Computed values

Q: What does r2SCAN+rVV10 shifted to the HSE06 gap give for CuCsICl6 (P1, #1)?
A: The energy at which direct absorption first reaches 1 per micrometre is 2.78 eV, the calculated absorption onset energy minus bandgap is 0.18 eV, the energy at which direct absorption first reaches 10 per micrometre is 3.80 eV, the direct contribution to the absorption coefficient at 589 nm is 0.00 per μm and the ideal solar conversion efficiency of a 0.5 micron thick PV cell without phonon-assisted absorption is 6.6 %.

Task: estimate the r2SCAN shifted to the HSE06 gap result for K2Li(NH2)3 (P42/m).
Answer: energy at which direct absorption first reaches 1 per micrometre 3.79 eV, calculated absorption onset energy minus bandgap 0.17 eV, energy at which direct absorption first reaches 10 per micrometre 6.10 eV, direct contribution to the absorption coefficient at 589 nm 0.00 per μm and ideal solar conversion efficiency of a 0.5 micron thick PV cell without phonon-assisted absorption 0.3 %

Q: What does r2SCAN shifted to the HSE06 gap give for AlBiSr2S5 (Cmc2_1, #36)?
A: The energy at which direct absorption first reaches 1 per micrometre is 3.02 eV, the calculated absorption onset energy minus bandgap is 0.19 eV, the energy at which direct absorption first reaches 10 per micrometre is 3.61 eV, the direct contribution to the absorption coefficient at 589 nm is 0.00 per μm and the ideal solar conversion efficiency of a 0.5 micron thick PV cell without phonon-assisted absorption is 4.0 %.

Task: estimate the r2SCAN+rVV10 shifted to the HSE06 gap result for C16H12N6Pd (P2_1/c, #14).
Answer: energy at which direct absorption first reaches 1 per micrometre 3.36 eV, calculated absorption onset energy minus bandgap 0.05 eV, energy at which direct absorption first reaches 10 per micrometre 3.73 eV, direct contribution to the absorption coefficient at 589 nm 0.00 per μm and ideal solar conversion efficiency of a 0.5 micron thick PV cell without phonon-assisted absorption 1.9 %

Task: estimate the r2SCAN shifted to the HSE06 gap result for V2BaO6 (P2_1/c, #14).
Answer: energy at which direct absorption first reaches 1 per micrometre 3.63 eV, calculated absorption onset energy minus bandgap 0.01 eV, energy at which direct absorption first reaches 10 per micrometre 3.86 eV, direct contribution to the absorption coefficient at 589 nm 0.00 per μm and ideal solar conversion efficiency of a 0.5 micron thick PV cell without phonon-assisted absorption 0.8 %

Q: What does r2SCAN shifted to the HSE06 gap with spin–orbit coupling give for BiRb2HBr6 (Cm, #8)?
A: The energy at which direct absorption first reaches 1 per micrometre is 3.34 eV, the calculated absorption onset energy minus bandgap is 0.24 eV, the energy at which direct absorption first reaches 10 per micrometre is 3.37 eV, the direct contribution to the absorption coefficient at 589 nm is 0.00 per μm and the ideal solar conversion efficiency of a 0.5 micron thick PV cell without phonon-assisted absorption is 1.9 %.

Q: What does r2SCAN shifted to the HSE06 gap give for Y2CN3Cl (Cmmm, #65)?
A: The energy at which direct absorption first reaches 1 per micrometre is 3.76 eV, the calculated absorption onset energy minus bandgap is 0.77 eV, the energy at which direct absorption first reaches 10 per micrometre is 4.73 eV, the direct contribution to the absorption coefficient at 589 nm is 0.00 per μm and the ideal solar conversion efficiency of a 0.5 micron thick PV cell without phonon-assisted absorption is 0.3 %.

Q: What does r2SCAN shifted to the HSE06 gap give for KSiF5 (Imm2, #44)?
A: The energy at which direct absorption first reaches 1 per micrometre is 9.91 eV, the calculated absorption onset energy minus bandgap is 0.86 eV, the energy at which direct absorption first reaches 10 per micrometre is 10.89 eV, the direct contribution to the absorption coefficient at 589 nm is 0.00 per μm and the ideal solar conversion efficiency of a 0.5 micron thick PV cell without phonon-assisted absorption is 0.0 %.